DFT results

## a-Ga-Zn-O (cation ratio Ga:Zn = 2:1), Ga atom (neighbours O at 1.83, 1.85 and 1.85 Å; nearest metal Ga at 2.81 Å; 3.41 Å from the defect) with the most spin in its sphere at an O vacancy holding one H (charge 0; as H on metal; the missing O was bonded to 2 Ga and 1 Zn; nearest metals Ga at 1.6 Å, Zn at 1.8 Å, Ga at 3.0 Å, Zn at 3.3 Å and Ga at 3.4 Å)
HSE06 on r²SCAN geometries results
remark: not checked against measurements; a learned potential made the glass; this method's Ga and In couplings were 30 to 70% too small in two measured radicals; the isotropic part lacks core polarization; this form is never the stable one in HSE06
isotropic hyperfine coupling a_iso of gallium-69: 1432 MHz
principal value of A(⁶⁹Ga) with the smallest magnitude: 1365 MHz
principal ⁶⁹Ga hyperfine coupling constant of intermediate magnitude: 1368 MHz
⁶⁹Ga hyperfine tensor eigenvalue of greatest magnitude: 1562 MHz